DFT results

r2SCAN-D4/SMD//B3LYP-D4 with no outer waters run on aqueous conversion of [SrCl(OH)(H2O)5] (distorted pentagonal bipyramidal, singlet) to [SrCl(OH)(H2O)4] (octahedral, singlet), balanced by liquid water (remark: not checked against measurements) finished: change in standard Gibbs free energy at 25 °C = 5.1 kJ mol⁻¹
HSE06 run on beta-silicon nitride, C at the Si position (C_Si), charge -2, C relaxed off the site finished: distance r(C–N) to the 4th nearest N (counting atoms neighbouring C or its site before relaxation) = 2.82 Å, C–N stretching force constant for the 4th nearest N among the neighbors of C and of its initial site = 0.0 eV/Å²
r2SCAN run on m-zirconia, Ga–vacancy complex (Ga_Zr–V_O), charge +1, on the O site with 3 Zr at 2.05 to 2.16 Å finished: net Bader charge of one oxygen atom located 3.9 Å from the centre of the defect = -1.36 e, mean Bader charge on 2 Zr atoms at 4.0 Å from the defect centre = 2.67 e, net Bader charge of one oxygen atom located 4.1 Å from the centre of the defect = -1.33 e, net Bader charge of one oxygen atom located 4.9 Å from the centre of the defect = -1.35 e
HISS run on F_O defect in a-In-Ga-Zn-O with a cation ratio of In:Ga:Zn = 5:1:6, at an O site originally bonded to Zn at 1.97 Å, In at 2.05 Å, In at 2.12 Å, Zn at 2.33 Å, Fermi level at the conduction band minimum, against ½F2 and ½O2 (remark: a learned potential made the glass; not checked against measurements; one site in one model) finished: formation energy at charge +1 = -0.98 eV